Calculated properties

Compound	Case	Theory	Remark	Activation energy with respect to the adsorbed reactant [eV]	ΔE‡ measured from the infinitely separated reactants [eV]	Reverse reaction barrier relative to the adsorbed product state [eV]	Energetic span δE, max(Ej − Ei) with state j after state i, desorption included [eV]
α-cristobalite SiO2(101) with 4.9 Q3 silanols (single Si-OH) per nm²	reaction O-SbBr2* + H2O → O-SbBr(OH)* + HBr (co-reactant's ligand exchange; following O-H* + SbBr3 → O-SbBr2* + HBr; the grafted Sb is bonded to one O of the surface), surface supercell of 1.63 nm²	ωB97M-V//r2SCAN+rVV10	r2SCAN+rVV10 missed its lab check on barriers; a barrierless path may exist; a lower path may exist	1.04	0.37	0.10	1.21